DFT results

- gaseous PhCOOH⁺, doublet, cation of: benzoic acid: ωB97X-D3(BJ) Hirshfeld spin on the OH unit 0.00, lowest Hirshfeld spin population on one C atom that bears no H 0.00, highest Hirshfeld spin population on one C atom that bears no H 0.04, Hirshfeld spin population ρ_s of the O center without bonds to H 0.01, lowest integrated Hirshfeld spin density on a single CH group 0.03, max Hirshfeld ρ_spin on one CH group 0.36